Simulation summary

With r2SCAN+rVV10, we obtain for the ligand transfer F* + In(CH3)3 → CH3* + InF(CH3)2, which hands CH3 to a top Si atom (originally bonded to 3 O and 1 F) on amorphous SiO2 with 4.1 F per nm² (1.45 nm² cell) (remark: one patch of a glass that a learned potential made; the surface is metastable, as it has a lower form) a C-Si distance at the transition state (a bond that the reaction forms) of 2.29 Å, a In-F distance at the transition state (a bond that the reaction forms) of 3.24 Å, a In-C distance at the transition state (a bond that the reaction breaks) of 2.35 Å, a F-Si distance at the transition state (a bond that the reaction breaks) of 1.60 Å and a lower bound on the transition state's imaginary frequency of 159 cm-1.